Computed values

With HSE06-D3(BJ)//r2SCAN+rVV10, we obtain for the reaction O-GaMe2* + AcOH → O-GaMe(OAc)* + CH4 (co-reactant's ligand exchange; following O-H* + GaMe3 → O-GaMe2* + CH4; the grafted Ga is bonded to one O and one OH of the surface) on α-cristobalite SiO2(101) with a single-silanol density of 4.9 nm⁻² (in-plane supercell area of 1.63 nm²) (remark: r2SCAN+rVV10 missed its lab check on barriers) an activation energy from the adsorbed state of 0.80 eV, a relative energy of the TS (separated reactants = 0) of -0.21 eV and an activation barrier for the reverse reaction, starting from the adsorbed products of 0.94 eV.